Simulation summary

With r2SCAN+rVV10, we obtain for antipolar o-HfO<sub>2</sub> (Pbca) with 9.38% Ni cation substitution compensated by 4.69% vacancies on the O sublattice (unstressed, disorder represented by a single Hf<sub>29</sub>Ni<sub>3</sub>O<sub>61</sub> quasirandom cell) (remark: an electronic state is unsure) an average Bader charge per Ni atom of 1.30 e, an average Bader charge per Hf atom of 2.72 e and an average Bader charge per O atom of -1.36 e. Calculations on trinickel silicide (Ni<sub>3</sub>Si) (Pm-3m, #221) with r²SCAN yield a mean net Bader charge per Ni atom of -0.16 e and a mean net Bader charge per Si atom of 0.47 e.